Computed values

alpha-quartz GeO2 (P3_121, no. 152), pair made of a N substitutional on O and a N substitutional on O, charge +1, spin 1/2, about C1 symmetry, nucleus: Ge with 3 O at 1.72 to 1.74 Å and 1 N at 1.95 Å, 1.95 Å from the atom with the most spin by HSE06 hybrid DFT → germanium-73 quadrupole coupling constant (QCC) -47.4 MHz, EFG asymmetry (V_xx − V_yy)/V_zz 0.56, site spin magnetisation (Voronoi-cell integration) 0.000 electrons, site-projected net spin of s character (PAW sphere) -0.003 electrons, net p-electron spin within the atom's projector augmented-wave sphere -0.006 electrons, N_d↑ − N_d↓ in the atom's PAW sphere 0.003 electrons